First-principles data

Q: What does BEEF-vdW on rev-vdW-DF2 geometries give for an ordered monolayer of the alkyne C6H10 (R-C≡CH → RCC* + ½ H2, R = butyl) on bare Cu(100) (4.51 molecules per nm², 2 per cell) (remark: this kind of calculation missed its lab check; such changes were mostly too negative)?
A: The Φ_coated − Φ_uncoated is -1.60 eV.

Task: estimate the r²SCAN + transition-state theory result for interstitial H in amorphous Ga-Zn-O with an Ga/Zn atomic ratio of 5/1 (mean over sites) (remark: a learned potential made the glass; not checked against measurements).
Answer: log10 rate constant (s⁻¹) at 100 °C for transfer of H from metal to oxygen forming OH, lowest-barrier path, charge state -1 -2.3, log10 rate constant (s⁻¹) at 250 °C for transfer of H from metal to oxygen forming OH, lowest-barrier path, charge state -1 2.1 and log10 rate constant (s⁻¹) at 400 °C for transfer of H from metal to oxygen forming OH, lowest-barrier path, charge state -1 4.6

Task: estimate the HISS result for near-interfacial H_i defect in an a-HfO2/a-InGaZn4O7 stack (3.9 Å into the amorphous InGaZn4O7 from interface 2, bonded to 1 O at charge +1, bonded to 2 Zn at charge -1) (remark: one site in one model; shallow levels aren't counted).
Answer: stable charge q between the valence and conduction band edges of a-InGaZn4O7 1 e

Q: What does rev-vdW-DF2 give for CH3O adsorbed on Ir(111) (1.03 nm² cell)?
A: The work function for an areal density of 5.8 adsorbates per nm² is 4.48 eV, the Δq_Bader per adsorbate (mean, negative for electron gain) at 5.8 nm⁻² is -0.39 e, the work function for an areal density of 6.8 adsorbates per nm² is 4.26 eV, the Δq_Bader per adsorbate (mean, negative for electron gain) at 6.8 nm⁻² is -0.40 e, the work function for an areal density of 7.8 adsorbates per nm² is 4.09 eV and the Δq_Bader per adsorbate (mean, negative for electron gain) at 7.8 nm⁻² is -0.42 e.

Q: What does HSE06//r²SCAN+rVV10 give for the reaction H(surface) + 1/2 Br2(g) → Br(surface) + 1/2 H2(g) on Si0.5Ge0.5(100)-(2×1), initially with one H on each dimer atom, in which 1.6 H per nm² have been swapped for Br (1.23 nm² cell) (remark: r2SCAN+rVV10 missed its lab check on metals; one random arrangement of the alloy)?
A: The mean reaction energy between zero coverage and this coverage is -1.27 eV.

Q: What does r²SCAN+rVV10 give for a polar o-phase (Pca21) ZrO2 (010) film with 12 layers of metal ions and vacuum on both sides (polar axis c, bare) (remark: not checked against measurements; the k-mesh can miss a band edge)?
A: The electron affinity E_vac − EC (bulk EC, avg. of both faces) is 3.16 eV.

Q: What does r²SCAN ΔSCF give for an O atom (neighbours Ga at 1.83 Å (which has 4 O), Ga at 1.85 Å (4 O), Zn at 2.06 Å (4 O)) in InGaZnO4 (amorphous, low density, 5.53 g/cm³) (defect-free, quenched sample 8) (remark: not checked against measurements; a learned potential made the glass)?
A: The ΔEB(O 1s) with respect to the pristine-film O average is 0.20 eV.

Task: estimate the ωB97M-V/C-PCM//B3LYP-D4 result for aqueous-phase silicon–nitrogen bond hydrolysis assisted by H3PO4 in silicon nitride modeled as the Si(NH2)(OH)2-NH2 cluster (3 further explicit waters, etchant at 1 mol/L, associative path) (remark: this method missed its lab check).
Answer: ΔGRC relative to isolated reactants (T = 25 °C) -7.8 kJ/mol, first transition-state free energy referenced to the reactants at infinite separation (silicon–oxygen bond formation, 25 °C) 4.2 kJ/mol, free-energy difference at 25 °C (first intermediate, an adduct, minus separated reactants) -10.0 kJ/mol, ΔG(separated reactants → TS2) at 25 °C (H transfer) -0.2 kJ/mol, free energy of intermediate 2 (an adduct) with respect to the isolated reactants at 25 °C -11.5 kJ/mol and G_rel of the 3rd TS (2 H transfers, T = 25 °C, separated reactants as reference) 3.4 kJ/mol

Task: estimate the PBEsol on r²SCAN+rVV10 geometries result for a free-standing (112) film of 16 cation layers cut from tetragonal (P42/nmc) HfO2 (indexed on a 3.6 × 3.6 × 5.2 Å cell, bare, held to its symmetry) (remark: not checked against measurements).
Answer: E(parent bulk) − E(monoclinic P21/c bulk) 134.8 meV per cation

Q: What does RPBE on rescaled r²SCAN geometries give for interstitial N diffusion in rhodium monosilicide in Pnma (remark: not checked against measurements)?
A: The classical energy barrier to three-dimensional migration (no ZPE) is 1.63 eV and the ZPE-corrected 3D migration barrier (ZPE from r2SCAN) is 1.59 eV.

Q: What does r²SCAN give for substitutional S on the Si sublattice at an anti-phase boundary on (110) in carborundum in F-43m (after sliding sideways from the ideal structure, charge 0) (remark: not checked against measurements)?
A: The E_seg at the site nearest the fault plane, negative for binding is -1.891 eV.

Q: What does DD-r²SCAN give for Hg on Si's site in α-quartz SiO2 in P3221 (net spin 1 μB at charge +1 and 0 μB at charge 0) (remark: it has rearranged away from the named sites; the same atoms are lower as another defect; such values missed their lab check)?
A: The vertical optical emission energy, conduction band to defect, charge +1 before capture is 6.83 eV, the vertical photoionization energy for electron emission from charge state 0 is 9.42 eV, the classical (Franck-Condon) emission energy for radiative hole capture at charge 0 is 1.16 eV and the optical ionization energy (vertical) for hole detrapping from charge +1 is 3.75 eV.

Q: What does RPBE on rescaled rev-vdW-DF2 geometries give for Mo in place of one Si atom 5.4 Å below the Si-terminated C49-TiSi2(021) surface (axes a < c < b) (remark: the same calculation in rev-vdW-DF2 missed its lab check on pure metals; the real surface would probably be partly covered by its own adatoms)?
A: The Mo_Si defect formation energy with chemical potentials from solid Mo and solid Si is 1.41 eV.

Task: estimate the scalar-relativistic r²SCAN result for a two-atom system of uncharged F and Hg in free space (lowest electronic state found, spin-unrestricted).
Answer: number of excess majority-spin electrons at a distance of 1.2 Å 1, number of excess majority-spin electrons at a distance of 1.3 Å 1, number of excess majority-spin electrons at a distance of 1.4 Å 1, number of excess majority-spin electrons at a distance of 1.5 Å 1, number of excess majority-spin electrons at a distance of 1.6 Å 1 and number of excess majority-spin electrons at a distance of 1.8 Å 1

Task: estimate the ωB97M-V//ωB97X-D3(BJ) result for the gas-phase ion-pair formation e⁻ + TeH(OSiMe3) → Te(OSiMe3)⁺ + H⁻ + e⁻ (remark: not checked against measurements).
Answer: reaction threshold energy from thermochemistry at 0 K 9.72 eV

Q: What does one-shot HSE06 on r²SCAN+rVV10 orbitals and geometries give for a polar o-phase (Pca21) Hf0.5Zr0.5O2 (100) film with 6 layers of metal ions and vacuum on both sides (polar axis c, Hf and Zr in alternate planes, 1×2 cell, bare, doped with 2 Gd for Hf and 1 O vacancy per 51 Å² cell, dopants in the second cation layer at the face with the lower vacuum level before doping) (remark: not checked against measurements; the doped film is only metastable; the k-mesh can miss a band edge; 4f levels left out)?
A: The ionisation energy (face with the higher vacuum level before doping) is 8.36 eV, the ionisation energy (face with the lower vacuum level before doping) is 7.77 eV, the electron affinity (face with the higher vacuum level before doping) is 3.46 eV, the electron affinity (face with the lower vacuum level before doping) is 2.88 eV and the calculated band gap Eg (counting any surface states) is 4.89 eV.

Task: estimate the rev-vdW-DF2 result for the band of the antisymmetric deformation of GeH3 bonded to Si (2 modes per cell) at the reacting site before the step GeH3* → GeH* + H2(g) (at two bonded surface atoms (Si-GeH3 and Si-H)) on otherwise H-saturated Si(110) surface (1.3 nm² cell) (remark: not checked against measurements).
Answer: infrared intensity per cell for polarization perpendicular to the surface 1.7 km/mol

Q: What does RPBE on r²SCAN geometries give for an Ge atom inserted into amorphous Ta36Si14N50 (relaxed from the largest voids, mean over sites) (remark: not checked against measurements; a learned potential made the glass; the glass settled further at some sites)?
A: The heat of solution relative to bulk Ge is 1.34 eV.

Q: What does LDA give for PrScO3 perovskite (stress-free, space group Pnma, pseudocubic axes a ≤ b ≤ c) (remark: this method missed its lab check)?
A: The lattice constant a is 3.962 Å, the lattice parameter b is 3.985 Å, the cell length c is 3.985 Å and the formula-unit volume is 62.86 Å³.

Q: What does LDA give for the P21/c monoclinic phase of ZrO2 with Ti dopants occupying 6.25% of cation sites (clamped to the polar phase's (001) plane at -1% biaxial strain, in its own lowest orientation, one quasi-random Zr30Ti2O64 cell) (remark: not checked against measurements)?
A: The minimum pseudocubic lattice parameter is 4.945 Å, the intermediate pseudocubic lattice parameter is 5.149 Å and the longest edge of the pseudocubic cell is 5.258 Å.

Task: estimate the transition-state theory on PBE0-D3(BJ) result for the gas-phase reaction MoCl4(PMe3)2 + SiH4 → MoHCl3(PMe3)2 + SiH3Cl (remark: not checked against measurements; oxidative addition wasn't searched).
Answer: log10 k_eff (s⁻¹) per molecule at 100 Pa co-reactant pressure and 200 °C -13.5, log10 k_eff (s⁻¹) per molecule at 100 Pa co-reactant pressure and 300 °C -11.0 and log10 k_eff (s⁻¹) per molecule at 100 Pa co-reactant pressure and 400 °C -9.1

Q: What does ωB97M-V//ωB97X-D3(BJ) give for gaseous Mo(NtBu)Br⁺ (cation of: bromo(tert-butylimido)molybdenum)?
A: The multiplicity of the most stable spin state is 3.

Task: estimate the rev-vdW-DF2 result for an ordered monolayer of the alcohol C8H18O (R-OH → RO* + H*, R = octyl, H* on a surface anion) on clean (101) facet of anatase-phase TiO2 (5.17 molecules per nm², 2 per cell) (remark: this kind of calculation missed its lab check; such tilts were far too large; protons moved, so the layer isn't quite the equation's product).
Answer: mean polar angle of the tail axes w.r.t. the surface normal 27.5 deg

Q: What does CCSD(T)//ωB97X-D3(BJ) give for the gas-phase ion-pair dissociation e⁻ + IrOF2 → IrF2⁺ + O⁻ + e⁻ (remark: not checked against measurements; some of this molecule's thresholds have a large triples correction)?
A: The reaction threshold energy from thermochemistry at 0 K is 13.37 eV.

Q: What does r²SCAN give for the C40 NbSi2(0001)/O/C40 NbSi2(0001) junction with 3.3 O atoms/nm² (listed from the bottom up, close-packed rows parallel) (remark: an idealized interface; a lower structure may exist)?
A: The Q_Bader/A of the O is -5.6 e/nm².

Q: What does r²SCAN+rVV10 give for the reaction Si-CH3 + HF → Si-F + CH4 of one molecule with one Si-CH3 bond in methyl-terminated OSG (SiCOH) with Me/Si ≈ 0.33 (Si30C10O55H30 cell) (at one 1.83 Å bond picked for a low product, with the attacked Si bonded to 3 O and 1 C, and the leaving C to 3 H and 1 Si at angles of 110°, 111° and 112° to the bond, with the molecule beside it, before it reacts) (remark: the glass is a bond-switching model)?
A: The distance of the departing carbon atom from the attacked silicon atom is 1.84 Å, the distance of the molecule's fluorine atom from the attacked silicon atom is 2.78 Å, the d(F_molecule–H_transferred) is 0.96 Å and the r(leaving C···transferred H) is 3.66 Å.

Task: estimate the RPBE//rev-vdW-DF2 result for the Al(CH3)2* fragmentation step giving Al(CH3)* + CH3* on an Mo(321) slab (remark: the top lies below the separated reactants or products).
Answer: activation energy from the adsorbed reactant -0.01 eV

Task: estimate the scalar-relativistic Hartree-Fock result for a two-atom system of uncharged N and Tl in free space (lowest electronic state found, head-on collision, by centre-of-mass energy) (remark: not checked against measurements).
Answer: classical turning point at 300 eV 0.695 Å, classical turning point at 1000 eV 0.4837 Å and classical turning point at 3000 eV 0.323 Å

Q: What does a collision-limit estimate on PBE0-D3(BJ) give for the gas-phase reaction Co(CO)2(NO)(CNMe) → Co(CO)(NO)(CNMe) + CO (CNMe: methyl isocyanide) (remark: not checked against measurements; the functionals disagree widely)?
A: The upper bound on log10(k∞/s⁻¹) at 200 °C is 3.1, the upper bound on log10(k∞/s⁻¹) at 300 °C is 5.8 and the upper bound on log10(k∞/s⁻¹) at 400 °C is 7.7.

Q: What does PBE0-D3(BJ) on r²SCAN+rVV10 geometries give for one NH3 molecule in amorphous SiBCN with 8% H (modelled as Si28B24N54C8H10) (at one cell's lowest site, centred 1.95 Å from the nearest atom of the undisturbed glass, closest contact N to B 1.61 Å) (remark: not checked against measurements; the glass is a bond-switching model; for the intact gas, which may also react with the glass)?
A: The binding energy of the dissolved species in the host (free gas as zero, negative if bound) is -1.21 eV.

Q: What does r²SCAN give for an O atom (bonded to 2 In and 1 Ga; 3.53 Å from the defect) at an O vacancy holding two H (charge 0; as two H on metals; the missing O was bonded to 3 In and 1 Zn; nearest metals Zn at 2.1 Å, In at 2.2 Å, In at 2.3 Å, In at 2.5 Å and Zn at 3.1 Å) in a-InGaZnO (In:Ga:Zn = 4:2:3) (remark: such values missed their lab check; a learned potential made the glass)?
A: The electric quadrupole coupling constant C_Q of the O-17 nucleus is 5.14 MHz and the electric-field-gradient (EFG) asymmetry η is 0.17.

Q: What does PBEsol (partly with r²SCAN force constants) + T-matrix and Boltzmann transport give for a Li substitutional on Ga (Li_Ga) in zinc-blende gallium(III) arsenide in F-43m (charge -2, no free-carrier scattering, 1e20 defects/cm³) (remark: the same calculation in r2SCAN missed its lab check on dopants that give free carriers; the defect's scattering is probably a little low; the change in the bonds probably reaches beyond the atoms calculated; from a small supercell, whose images affect the defect strongly)?
A: The mean defect-induced phonon scattering rate at 0.5 THz is 0.093 ns⁻¹, the mean defect-induced phonon scattering rate at 1 THz is 2.2 ns⁻¹, the mean defect-induced phonon scattering rate at 1.5 THz is 31 ns⁻¹, the mean defect-induced phonon scattering rate at 2 THz is 63 ns⁻¹, the mean defect-induced phonon scattering rate at 3 THz is 46 ns⁻¹ and the mean defect-induced phonon scattering rate at 4 THz is 69 ns⁻¹.